First-principles data

formula & method & remark & result \\
\hline
the reaction CHCHC* → CHC* + CH* on Ru(10-15) & optB88-vdW//rev-vdW-DF2 & the same calculation in rev-vdW-DF2 missed its lab check & barrier height from the adsorbed reactant to the transition state 1.34 eV \\
the reaction Mo(N(CH3)2)2* → Mo(N(CH3)2)* + N(CH3)2* on Mo(321) & r2SCAN+rVV10//rev-vdW-DF2 & the same calculation in rev-vdW-DF2 missed its lab check & barrier height from the adsorbed reactant to the transition state 0.39 eV \\
Rh–ring bond cleavage in Rh(cyclo[CCHCHCHCH])(CO)2* on Rh(211) to give adsorbed Rh(CO)2 and adsorbed cyclo[CCHCHCHCH] & rev-vdW-DF2 & this method missed its lab check; the saddle has no imaginary mode on a rigid slab; the barrier may be too low, as DFT didn't follow the whole path & barrier height from the adsorbed reactant to the transition state 0.76 eV \\
decomposition of surface-bound IrF6 to surface-bound IrF5 and fluorine adatom on Ir(111) & optB88-vdW//rev-vdW-DF2 & the same calculation in rev-vdW-DF2 missed its lab check & barrier height from the adsorbed reactant to the transition state 0.18 eV; transition-state energy relative to the gas-phase reactant -2.34 eV \\